Simulation summary

TmRhGa [Pnma, No. 62] | r²SCAN | bulk modulus B 126 GPa
TlTa₇Mo₂N₁₀ [P-6m2, No. 187] | r2SCAN+rVV10 | net magnetic moment μ 0.00 Bohr magnetons per atom
Ag₂BiBr₂F₃ [C2/m, No. 12] | HSE06 | heat of formation -1.40 eV atom⁻¹
Pt₂Cu₃Bi₂Sb₄ [P-3m1, No. 164] | r2SCAN+D4 | heat of formation -0.16 eV atom⁻¹
antiperovskite La₃InN, (211)-oriented surface | GGA-PBEsol | workfunction 2.57 eV
ordered Ba₀.₅Sr₂.₅FeGaO₆ [Amm2, No. 38], (001)-oriented surface | r2SCAN+U | ionisation energy 4.34 eV
CuMo₃Te₆ [P3m1, No. 156] | r2SCAN+rVV10 (remark: the magnetic order is undecided) | net magnetic moment μ 0.04 Bohr magnetons per atom
Hf₂Zr₄AgHg [Pmmm, No. 47], (211)-oriented surface | r2SCAN+rVV10 | surface energy per unit area 2.02 J/m^2
YAlC [Cmcm] | r²SCAN | net magnetic moment μ 0.00 Bohr magnetons per atom
KMg₆AlGe₃O₁₃(OH)F [P-1, No. 2] | r²SCAN | mass density 3.52 g/cm^3 | formation energy ΔEcp relative to the most competing phases 21 meV per atom | energy of cohesion 5.14 eV atom⁻¹
Hf₂Zr₄C₄O₃ [P2₁/m, No. 11] | GGA-PBEsol | heat of formation -1.78 eV atom⁻¹
Li₂WO₄ [I-4, No. 82] | r²SCAN | heat of formation -2.37 eV atom⁻¹ [experimental value: Li2WO4 (hexagonal, R-3): formation enthalpy -1603.7 kJ/mol (298 K)]